## GaAs, doped with 10^18.2 cm⁻³ Zn, grown at 550 °C with anion share 0.4 and 10^−1 bar of hydrogen, annealed at 475 °C
VASP (PBEsol with hybrid band edges) results
log10 of the holes per cm³: 18.16
log10 of the compensating charge per cm³: 12.55
supersaturation: -0.305 eV

## GaAs, doped with 10^20.5 cm⁻³ Be, grown at 900 °C with anion share 0.7
HSE (33% exact exchange) with charged-cell correction results
acceptor level: 0.0205 eV

## BaCa2(O2)3 (space group C2/c)
r2SCAN+rVV10 results
volume: 13.8 Å³/atom

## Ti2CdN (space group P63/mmc)
r²SCAN results
formation energy: -1.11 eV/atom

## SrEuBr2F2 (space group P4mm)
r2SCAN+rVV10 results
density: 5.70 g/cm³
energy above competing phases: 0 meV/atom
cohesive energy: 4.89 eV/atom

## CoCuGa (space group P2/m)
r²SCAN results
volume: 11.7 Å³/atom

## TlBiMoO6 (space group Cm)
r2SCAN+U results
density: 7.43 g/cm³
energy above competing phases: 55 meV/atom

## Cu3Zn layer on the (111) face of copper held at 100 °C and 10000 Pa
Our DFT code (PBE) results
lowest exchange energy with the second layer: 0.15 eV
barrier of O + H: 1.11 eV
log10 of the cleaning time in seconds: 1.09

## CuI (Li doping 10^20.7/cm³, Ag doping 10^19.5/cm³, growth temp. 350°C, anion share 0.35)
VASP (PBEsol with hybrid band edges) results
log10 of the holes per cm³: 18.52
acceptor level: 0.150 eV
log10 of the compensating charge per cm³: 18.53
log10 of the solubility per cm³: 21.43
supersaturation: -0.0908 eV

## ZrNiGa2 (space group I4mm)
r²SCAN results
net magnetic moment: 0.00 μB/atom

## Si3As2I3(0001) (space group P-3)
r2SCAN+rVV10 results
semilocal ionisation energy: 5.55 eV
semilocal electron affinity: 3.64 eV

## ZrSn2O6 (space group Pnnm)
r²SCAN results
calculated least direct gap: 2.56 eV

## lithium-doped ZnO with a dopant concentration of 10^15.3 cm⁻³, annealed at 950 °C after growth at 1200 °C, an anion share of 0.85 and a hydrogen partial pressure of 10^0 bar
HSE (33% exact exchange) defect energies in mass-action equations results
remark: hydrogen from H2 or its compound with the anion, whichever gives it the lower chemical potential
Fermi level at 300 K: 0.456 eV
log10 of the solubility per cm³: 20.54
supersaturation: -1.56 eV

## CuAlSiSe4 (space group I222)
HSE06+D3 results
volume: 21.4 Å³/atom

## neutral OV defect in 3C-SiC strained by (−0.7%, −0.7%, −2%)
Our DFT code (r2SCAN) results
zero-phonon line: 1.493 eV
Huang-Rhys factor S: 2.08
radiative lifetime: 19.8 ns

## YAuS2 (space group P63/mmc)
HSE results
calculated least direct gap: 3.00 eV